DFT results

| formula | symmetry | method | result |
|---|---|---|---|
| monoclinic BaI<sub>2</sub>O<sub>6</sub> | C2/c, monoclinic | r²SCAN | distance between the nearest iodine and oxygen atoms 1.81 Å; distance between the nearest barium and oxygen atoms 2.76 Å |
| rhombohedral PuCsO<sub>2</sub> | R-3m, rhombohedral | r²SCAN | distance between the nearest plutonium and oxygen atoms 2.40 Å; distance between the nearest cesium and oxygen atoms 3.12 Å |
| tetragonal Pt<sub>2</sub>SeS | P-4m2, tetragonal | r²SCAN | distance between the nearest platinum and sulfur atoms 2.34 Å; distance between the nearest platinum and selenium atoms 2.42 Å |
| Na6Au2Ga | R-3m | r²SCAN | distance between the nearest gold and gallium atoms 2.49 Å; distance between the nearest sodium and gold atoms 3.00 Å; distance between the nearest sodium and gallium atoms 3.15 Å |
| Hf4SiAs | P4/mcc | r²SCAN | closest As–As contact distance 2.65 Å; closest Si–Si contact distance 2.65 Å; distance between the nearest hafnium and silicon atoms 2.76 Å |
| Fe3Ni4Zn | Pmmm | r²SCAN | distance between the nearest iron and nickel atoms 2.47 Å; distance between the nearest nickel and zinc atoms 2.51 Å |
| cubic Au<sub>4</sub>LaAs | F-43m, cubic | r²SCAN | closest Au–Au contact distance 2.80 Å; distance between the nearest gold and arsenic atoms 3.29 Å; distance between the nearest lanthanum and gold atoms 3.29 Å |
| tetragonal CdMgK<sub>2</sub>Sb<sub>2</sub> | P-4m2, tetragonal | r2SCAN+rVV10 | distance between the nearest cadmium and antimony atoms 2.94 Å; distance between the nearest magnesium and antimony atoms 2.94 Å; distance between the nearest potassium and antimony atoms 3.57 Å |